AlGaYN3 in Cm, monoclinic, +1.5% shear strain between [001] and [100] by DFT-PBEsol → computed band gap E_g 2.2 eV
VHf3CN3 in Amm2, orthorhombic, spins ferromagnetic by optB88-vdW (remark: doubtful: it includes the strain energy of another functional's geometry) → enthalpy of formation -1.7 eV/atom
MgSrH4 in Cmc2_1, orthorhombic by DFT-PBE → V/N 13 Å³ per atom
TaLaMg2O6 in R-3, rhombohedral by HSE06@PBE → computed E_g^dir 6.216 eV
Cd3SSe2 in R3, rhombohedral, +2% biaxial strain in the (0001) plane by DFT (r2SCAN) → V/N 28 Å³ per atom
ZnMgSe2 in R3m, rhombohedral by DFT-PBE → V/N 25 Å³ per atom
FeSe (iron(II) selenide), freestanding sheet, on the lattice of FeTe by DFT-PBEsol (remark: doubtful) → computed band gap E_g 0.0 eV
GeSi9 in R3m, rhombohedral by Tersoff (force field) → G_Hill 52.66 GPa, VRH Young's modulus 133.4 GPa, elastic stiffness c11 176.5 GPa, elastic stiffness c12 60.71 GPa, elastic stiffness c13 49.28 GPa, elastic stiffness c33 187.1 GPa
TiHfPb2O6 in P4mm, tetragonal, -0.75% biaxial strain in the (100) plane by r²SCANh → computed band gap E_g 3.5 eV
YNi2Al3 in P6/mmm by DFT (r2SCAN) (remark: doubtful: the average over energy may be far from the value at the Fermi level itself, and can even change the other way) → mean density of states in a window of roughly ±0.4 eV centred on E_F 0.442 states/eV per atom
NbTiO4 in P-42_1m, tetragonal by MACE-MPA-0 (machine-learned potential) (remark: without LO-TO splitting) → top zone-centre optical mode 580 cm^-1
HfS2 (hafnium disulphide), freestanding sheet, +3% uniaxial strain in its plane, at right angles to a shortest lattice vector by DFT-PBEsol → avg. NN distance r_NN 2.534 Å, thickness between the outermost atoms 2.859 Å, shortest center-to-vertex distance in the Hf coordination polyhedron 2.534 Å, maximum first-shell bond length around hafnium 2.559 Å, lateral strain ε_lat (in-plane) -0.483 %
GeSe (germanium monoselenide), freestanding sheet, +1.6% biaxial strain in its plane by DFT-PBE → hole conductivity effective mass (directional harmonic mean) 0.167 m_0
Ba2ZrTiO6 in Fm-3m, +1% biaxial strain in the (001) plane by rigid-ion Morse (force field) → V/N 14 Å³ per atom
ReW3Se8 in P-6m2, hexagonal, -1.6% uniaxial strain along [11-20] by PBE+D3(BJ) → mean density of states in a window of roughly ±0.4 eV centred on E_F 0.244 states/eV per atom, elastic strain energy 2.318 meV atom⁻¹, stress along the uniaxial loading direction (positive for tension) -2.515 GPa
L12 Ni3Pt in Pm-3m, cubic by DFT (r2SCAN) → magnetization M 0.7 μ_B/atom; vs observed: saturation moment per atom = 0.38 μB (Cu3Au type (L1_2), ordered, annealed, ordered; extrapolated to 0 K)